First-principles data

## amorphous InGaZnO4, O atom (bonded to 1 Ga and 2 Zn; 2.74 Å from the defect) at an O vacancy holding two H (charge +2; as one H on metal and a hydroxyl; the missing O was bonded to 2 Ga and 1 Zn; nearest metals Ga at 1.8 Å, Ga at 1.9 Å, Zn at 2.5 Å, Zn at 3.9 Å and Ga at 3.9 Å)
r²SCAN results
remark: not checked against measurements; a learned potential made the glass; without the cell's charged background, about 0.2 eV higher per unit of positive charge; with the core hole its sign may differ
initial-state O 1s binding energy relative to the average for oxygen in the defect-free film: -0.21 eV
defect-induced initial-state shift in the O 1s binding energy of the same atom: 0.13 eV